Simulation summary

With r²SCAN on HSE06 geometries, we obtain for a V_Si center in diamond cubic silicon (charge +1, spin 1/2, about D2d symmetry, nucleus: Si with 4 Si at 2.35 to 2.37 Å, 5.96 Å from the atom with the most spin, mean of 8 alike) (remark: the ground state is unsure; may not be the lowest state of this charge; not fully relaxed; not the lowest state that a search found) a ∫(ρ↑ − ρ↓) dV over the atom's Voronoi cell of 0.008 electrons.
With HSE, we obtain for the Fᵢ-As_Si complex in quartz (silica) (P3₂21) (charge -1, spin 1/2, about C1 symmetry, nucleus: Si with 4 O at 1.60 to 1.63 Å, 3.07 Å from the atom with the most spin) (remark: this charge is never the stable one) a ∫(ρ↑ − ρ↓) dV over the atom's Voronoi cell of 0.006 electrons, a l = 0 projected spin population in the atom's PAW sphere of 0.001 electrons, a p-projected spin magnetization within the atom's PAW sphere of 0.003 electrons and a d-orbital spin population in the atom's PAW sphere of 0.003 electrons.
With DD-PBE0 on HSE06 geometries, we obtain for a Taᵢ center in β-silicon nitride (P6₃/m) (charge -2, spin 1/2, about C1 symmetry, nucleus: Si with 4 N at 1.83 to 1.93 Å, 2.85 Å from the atom with the most spin) (remark: a lower, rearranged state exists) a ∫(ρ↑ − ρ↓) dV over the atom's Voronoi cell of 0.010 electrons.
Calculations on a Ti_Si center in sinoite (disilicon dinitride oxide) (charge -2, spin 1, about C1 symmetry, nucleus: Ti with 1 O at 1.91 Å and 3 N at 2.05 to 2.08 Å, part of the defect and with the most spin) with r²SCAN on HSE06 geometries (remark: this charge is never the stable one; the ground state is unsure) yield a ∫(ρ↑ − ρ↓) dV over the atom's Voronoi cell of 1.582 electrons.
Calculations on the Oᵢ-P_Si complex in 4H-silicon carbide (4H polytype, charge 0, spin 1/2, on the hexagonal site of Si, about Cs symmetry, nucleus: Si with 4 C at 1.84 to 1.88 Å, 2.75 Å from the atom with the most spin) with r²SCAN on HSE06 geometries (remark: this charge is never the stable one) yield a ∫(ρ↑ − ρ↓) dV over the atom's Voronoi cell of 0.024 electrons.
With HSE, we obtain for a Coᵢ center in monoclinic hafnium oxide (charge 0, spin 1/2, about C1 symmetry, nucleus: Hf with 7 O at 2.04 to 2.25 Å, 4.88 Å from the atom with the most spin) a ∫(ρ↑ − ρ↓) dV over the atom's Voronoi cell of -0.008 electrons and a d-orbital spin population in the atom's PAW sphere of -0.008 electrons.
Calculations on a Cuᵢ center in zinc-blende SiGe (an ordered alloy, charge 0, spin 1/2, about Td symmetry, nucleus: Ge with 4 Si at 2.40 to 2.43 Å and 1 Cu at 2.80 Å, 2.8 Å from the atom with the most spin, mean of 6 alike) with DD-PBE0 on HSE06 geometries (remark: probably depends on the cell's size) yield a ∫(ρ↑ − ρ↓) dV over the atom's Voronoi cell of 0.009 electrons.
With HSE, we obtain for a V_P center in zinc-blende gallium phosphide (charge -2, spin 1/2, about C2 symmetry, nucleus: Ga with 3 P at 2.41 to 2.57 Å and 1 Ga at 2.84 Å, with the most spin, mean of 2 alike) (remark: this charge is never the stable one) a ∫(ρ↑ − ρ↓) dV over the atom's Voronoi cell of 0.161 electrons, a l = 0 projected spin population in the atom's PAW sphere of 0.093 electrons, a p-projected spin magnetization within the atom's PAW sphere of 0.042 electrons and a d-orbital spin population in the atom's PAW sphere of 0.004 electrons.
With r²SCAN on HSE06 geometries, we obtain for the V_O-V_O complex in HZO (Pc) (polar orthorhombic phase, Hf and Zr in alternate (001) planes, charge -1, spin 1/2, on the O site with 2 Hf and 2 Zr at a mean 2.19 Å and the O site with 2 Hf and 2 Zr at a mean 2.19 Å, about C1 symmetry, nucleus: Hf with 5 O at 2.03 to 2.21 Å, 3.31 Å from the atom with the most spin) (remark: this charge is never the stable one) a ∫(ρ↑ − ρ↓) dV over the atom's Voronoi cell of 0.064 electrons.
With r²SCAN on HSE06 geometries, we obtain for the Hᵢ-Cᵢ complex in cubic diamond (carbon) (charge 0, spin 1/2, about Cs symmetry, nucleus: C with 4 C at 1.41 to 1.58 Å, 1.41 Å from the atom with the most spin) a ∫(ρ↑ − ρ↓) dV over the atom's Voronoi cell of -0.007 electrons.
Calculations on the N_O-Cu_Zn complex in wurtzite zinc oxide (charge +2, spin 1, about Cs symmetry, nucleus: Cu with 2 O at 1.85 Å and 1 N at 1.87 Å, part of the defect, 1.87 Å from the atom with the most spin) with PBEsol on HSE06 geometries yield a ∫(ρ↑ − ρ↓) dV over the atom's Voronoi cell of 0.423 electrons.
With PBEsol on HSE06 geometries, we obtain for a vacancy of Sn in rutile SnO2 (P42/mnm) (charge -3, spin 1/2, about C1 symmetry, nucleus: Sn with 6 O at 2.06 to 2.07 Å, 3.56 Å from the atom with the most spin) a ∫(ρ↑ − ρ↓) dV over the atom's Voronoi cell of -0.001 electrons.
With DD-PBE0 on HSE06 geometries, we obtain for the V_O-V_Hf complex in hafnium silicate (I4₁/amd) (charge -3, spin 1/2, about Cs symmetry, nucleus: Hf with 8 O at 2.11 to 2.26 Å, 3.65 Å from the atom with the most spin) a ∫(ρ↑ − ρ↓) dV over the atom's Voronoi cell of 0.012 electrons.
With DD-PBE0 on HSE06 geometries, we obtain for N on O's site in cubic Y2O3 (Ia-3) (charge +3, spin 1, about C1 symmetry, nucleus: Y with 5 O at 2.12 to 2.28 Å and 1 N at 2.68 Å, 2.68 Å from the atom with the most spin) (remark: this charge is never the stable one) a ∫(ρ↑ − ρ↓) dV over the atom's Voronoi cell of 0.011 electrons.